Simulation summary

pair of neutral Na and Pt atoms in vacuum, lowest electronic state found, head-on collision, vs. center-of-mass energy by scalar-relativistic PBE0 (remark: not checked against measurements) => turning-point distance for a collision energy of 300 eV 0.764 Å, turning-point distance for a collision energy of 1000 eV 0.539 Å, turning-point distance for a collision energy of 3000 eV 0.3709 Å
free-standing HfO₂ slab (parent phase: tetragonal P42/nmc, orientation: (100), cation layers: 3), 3.6 x 3.6 x 5.2 Å reference cell for hkl, uncovered surfaces by r²SCAN on r²SCAN+rVV10 geometries (remark: not checked against measurements; the film left that phase as it relaxed, and what it became depends on the search) => surface excess energy per unit area relative to the parent crystal, averaged over both sides 1.537 J/m^2, energy difference E − Em (m: bulk monoclinic P21/c phase) 1323.4 meV per cation, size of the vacuum-level shift from one face to the other 0.00 eV